First-principles data

Q: What does HSE give for the Ga–C complex (Ga_Al–C_O) in alpha-Al₂O₃ (charge 0, spin 1, about C1 symmetry, nucleus: Ga with 1 C at 1.90 Å and 5 O at 1.90 to 2.11 Å, part of the defect, 1.9 Å from the atom with the most spin) (remark: the isotropic part lacks core polarization)?
A: The A_iso(⁶⁹Ga) is -42.2 MHz and the anisotropic part (A∥ − a_iso)/2 of the ⁶⁹Ga hyperfine interaction is 6.43 MHz.